Calculated properties

Crystal, Symmetry, Case, Method, Theoretical electronic band gap [eV]
K₆H₄ClF, C2/m, -, vdW-DF3-opt1, 3.54
SrRhGa, P4/nmm, "(101) facet, 3.7 Å thin film", hybrid DFT (HSE06), 0.00